Compound & Symmetry & System & Method & Remark & Result \\
\hline
chalcopyrite cadmium silicon diarsenide & - & point defect Y$_{\mathrm{Cd}}$, sublattice concentration 1/8 & rev-vdW-DF2 & doubtful & net spin moment of the cell 0.249 μB; largest spin moment on one atom 0.054 μB \\
MoSSe & P3m1 & point defect Fe$_{\mathrm{Mo}}$ (next to 3 S and 3 Se), sublattice concentration 1/12 & r2SCAN+D3(BJ) & - & net spin moment of the cell 2.001 μB; largest spin moment on one atom 2.459 μB \\
BaIrO$_6$Pd & P312 & neutral point defect Ba$_{\mathrm{i}}$, 27 atoms per supercell & DFT-r2SCAN & - & net spin moment of the cell 7 μB; largest spin moment on one atom 0.996 μB \\
Mg2GeO4 & Fd-3m & Bi substituting for Ge, 1 in 8 & r2SCAN+D3(BJ)-ATM & - & net spin moment of the cell 1 μB; largest spin moment on one atom 0.180 μB \\
CuF$_2$O$_3$W & P2$_1$/m & point defect Ni$_{\mathrm{Cu}}$, sublattice concentration 1/4 & DFT-PBEsol & - & net spin moment of the cell 5 μB; largest spin moment on one atom 1.717 μB \\
copper(I) chromite (CuCrO$_2$) & C2/m & neutral point defect Cu$_{\mathrm{Cr}}$, 32 atoms per supercell & optB88-vdW & - & net spin moment of the cell 2.997 μB; largest spin moment on one atom 2.615 μB \\
CrCsP$_2$S$_7$ & C2 & point defect Cl$_{\mathrm{S}}$ (site 1 of 4), sublattice concentration 1/28 & SOGGA & - & net spin moment of the cell 11 μB; largest spin moment on one atom 2.814 μB \\
Ag$_2$MgS$_4$Ti & I-4 & point defect P$_{\mathrm{S}}$, sublattice concentration 1/16 & DFT-PBEsol & doubtful: the moment doesn't fit the electron count, so bands are partly filled on this k-mesh & net spin moment of the cell 0.556 μB; largest spin moment on one atom 0.120 μB \\
weberite-type F$_7$GaNa$_2$Ni & - & point defect Pb$_{\mathrm{Na}}$ (site 1 of 2), sublattice concentration 1/8 & N12 & not the ground state & net spin moment of the cell 7 μB; largest spin moment on one atom 1.512 μB \\
ordered Cd$_{0.5}$Zn$_{0.5}$O & I-42d & neutral point defect Va$_{\mathrm{Zn}}$, 32 atoms per supercell & DFT-r2SCAN & - & net spin moment of the cell 1.922 μB; largest spin moment on one atom 0.341 μB \\
BaBiO$_6$Rh & P312 & neutral point defect Va$_{\mathrm{O}}$, 27 atoms per supercell & DFT (LDA) & - & net spin moment of the cell 3.999 μB; largest spin moment on one atom 0.764 μB \\
CaFMgO$_4$P & C2/c & neutral point defect Va$_{\mathrm{Ca}}$, 32 atoms per supercell & mBJ & - & net spin moment of the cell 2 μB; largest spin moment on one atom 0.464 μB \\
BaH2SiP4O14 & P-1 & N substituting for O (site 5 of 7), 7.14% N & PBEsol+SOC & - & net spin moment of the cell 1 μB; largest spin moment on one atom 0.550 μB; largest orbital moment on one atom, in size 0.000 μB \\
GaIn$_4$N$_6$Sc & Cm & neutral point defect Va$_{\mathrm{In}}$ (site 1 of 4), 36 atoms per supercell & DFT-PBEsol & - & net spin moment of the cell 3 μB; largest spin moment on one atom 0.549 μB \\
wolframite-type gallium orthotantalate & - & point defect Ir$_{\mathrm{Ta}}$, sublattice concentration 1/4 & SOGGA & - & net spin moment of the cell 2 μB; largest spin moment on one atom 1.025 μB \\
HgAl2S4 & I-4 & Ge substituting for Al (site 2 of 2), 1 in 16 & optPBE-vdW & - & net spin moment of the cell 0.993 μB; largest spin moment on one atom 0.179 μB \\